{"formula": "CaSbF₇", "sg": "Imma, #74", "xc": "HSE", "calculated E_g^dir [eV]": 6.34}
{"formula": "CsCuSO4", "sg": "F-43m", "xc": "r²SCAN", "calculated E_g^dir [eV]": 2.31}
{"formula": "HoAgSe₂", "sg": "I4₁md, #109", "xc": "HSE", "remark": "4f levels left out", "calculated E_g^dir [eV]": 2.55}
{"formula": "Cs2RbK3Sb2", "sg": "P-4m2", "xc": "HSE", "calculated E_g^dir [eV]": 1.57}
{"formula": "Li5CaMgBi3", "sg": "Cm", "xc": "HSE", "calculated E_g^dir [eV]": 1.21, "mass density [g/cc]": 4.89}
{"formula": "BaSb₂O₆ (barium antimonate)", "sg": "P3̄1m, #162", "xc": "HSE", "calculated E_g^dir [eV]": 4.94}
{"formula": "KBiO₂", "sg": "C2/c, #15", "xc": "HSE", "calculated E_g^dir [eV]": 2.71}
{"formula": "TiVF6", "sg": "Fm-3m", "xc": "PBE0", "calculated E_g^dir [eV]": 2.57, "mass density [g/cc]": 2.93}